First-principles data

Au on the Cd site (site 4 of 4) in ZnCd4S4Te (R3m) (substituted fraction x = 1/16) was studied in r2SCAN (remark: doubtful), where its total spin moment ms of the cell equals 0.261 μB and its highest spin magnetic moment among all atomic sites equals 0.029 μB.

Within r2SCAN+D3(BJ), N substituting for O in CsZn2BO3Cl2 (R32) (1 in 12) is found to have a total spin moment ms of the cell of 1 μB and a highest spin magnetic moment among all atomic sites of 0.505 μB.

Bi on the Se site (site 1 of 6) in Cd2MgSe3 (P1) (substituted fraction x = 1/12) was studied in PBEsol (remark: doubtful: the moment doesn't fit the electron count, so bands are partly filled on this k-mesh), where its total spin moment ms of the cell equals 0.777 μB and its highest spin magnetic moment among all atomic sites equals 0.230 μB.

Within DSH, Te on the Bi site (site 2 of 2) in Bi2PdSrO6 (R3) (substituted fraction x = 1/8) is found to have a total spin moment ms of the cell of 1 μB.

Within AM05, Bi substituting for Sn (site 1 of 2) in Ba4Sn3O10 (I4/mmm) (1 in 6) (remark: doubtful) is found to have a total spin moment ms of the cell of 0.264 μB and a highest spin magnetic moment among all atomic sites of 0.046 μB.

Zn on the Tl site in SnMnTl2Te4 (I-42m) (substituted fraction x = 1/8) was studied in PBEsol (remark: not the ground state), where its total spin moment ms of the cell equals 19.04 μB and its highest spin magnetic moment among all atomic sites equals 4.205 μB.

Within PBEsol, Bi on the Ti site (site 2 of 2) in Ti2HfSiO8 (Cmm2) (substituted fraction x = 1/4) (remark: doubtful) is found to have a total spin moment ms of the cell of 0.291 μB and a highest spin magnetic moment among all atomic sites of 0.043 μB.

N on the O site (site 4 of 4) in RbSO4F (P-1) (substituted fraction x = 1/16) was studied in optPBE-vdW, where its total spin moment ms of the cell equals 1 μB and its highest spin magnetic moment among all atomic sites equals 0.559 μB.

Within PBEsol+D3, P on the O site in La2SrO4 (Fd-3m) (substituted fraction x = 1/16) is found to have a total spin moment ms of the cell of 1 μB and a highest spin magnetic moment among all atomic sites of 0.744 μB.

Within r2SCAN, Fe on the Mn site in Pt7Mn (I4/mmm) (substituted fraction x = 1/4) (remark: doubtful) is found to have a total spin moment ms of the cell of 0.046 μB and a spin polarization near EF of -5.90 %.

Within r2SCAN, Mo on the Bi site (6-fold site) in beta-NbBiO4 (substituted fraction x = 1/4) is found to have a total spin moment ms of the cell of 3 μB and a highest spin magnetic moment among all atomic sites of 1.868 μB.

Re on the Mn site in CsCl-type PdMn (substituted fraction x = 1/16) was studied in PBEsol (remark: doubtful), where its total spin moment ms of the cell equals 1.35 μB.